DFT results

formula	space group	theory	polycrystalline transverse sound velocity [km s⁻¹]	θ_D^el [K]
MoW2Co	Ama2	EAM (force field)	2.806	375.1
Ta5NbS6	P-31m	PET-OMat-S (machine-learned potential)	3.139	417.8
K5AuCl4	C2/m	DFT (PBEsol)	1.776	186.3
K2Tl2SeS3	Fmm2	PET-OMAD-S (machine-learned potential)	1.491	166.4
NaLi2Ta3O6	Cm	DFT (PBEsol)	3.132	480.5
CaLaIrGa	Amm2	hybrid DFT (HSE06)	1.895	215.6
Ag2ZnGa	Cmmm	BEEF-vdW	1.101	142.9
Ba2SnGeO6	P21	MACE-MPA-0 (machine-learned potential)	2.163	272.4
Sc5Co4Fe	P4/mmm	DFT (PBEsol)	3.215	438.6
La6AsP3	Cm	MACE-MPA-0 (machine-learned potential)	1.728	180.5
Au2SbAsS4	P1	DFT (PBEsol)	1.323	151.7
BaYAuTe3	Cmcm	DFT (PBEsol)	1.585	168.7
Ag2AuCu2	Cm	PET-OMAD-S (machine-learned potential)	1.653	227.3
HgZnCd2SSe3	Cm	DFT (PBEsol)	1.718	194.7
Zn2Sn2SbP3	C2	PET-OMAD-S (machine-learned potential)	2.494	286.5
Cu2CdSnSe2S2	Fmm2	BLYP	2.070	234.0
Ta3W6Nb2Mo	Immm	PET-OMat-S (machine-learned potential)	2.265	295.5
Lu4N2Te2Se	C2/m	DFT (PBEsol)	2.100	245.9
SrIrFeB2	I-4m2	DFT (PBEsol)	2.658	356.1
Au2NaAg5	Cmmm	DFT (PBEsol)	1.668	217.1
MgCdZn4Se4STe	P1	PET-OMAD-S+D3(BJ) (machine-learned potential)	2.006	234.6
Ir4Pt2NiRhAl4	I4mm	PET-OMat-S (machine-learned potential)	2.482	343.8
SnPbSSe	Cm	MACE-MPA-0 (machine-learned potential)	1.495	164.6
InGaAl2Sb3As	Cm	DFT (r2SCAN)	2.029	236.4
HfTiSe4	P2_1	SevenNet-0+D3(BJ) (machine-learned potential)	1.796	217.2
ZnTlAlS3Te	P1	DFT (PBEsol)	1.930	220.5
FeNiPd7	Fmm2	MACE-MPA-0 (machine-learned potential)	2.405	328.4
Mg2V2O7	C2/m	DFT (r2SCAN)	3.825	557.1
ZrPd4Pt4	Cm	EAM (force field)	1.564	210.8
BaSr2MgO	P4/mmm	vdW-DF	2.336	242.8
GaAl2N3	C222	DFT (r2SCAN)	5.407	809.9
KCd2InSe2S2	Fmm2	DFT (PBEsol)	1.429	157.4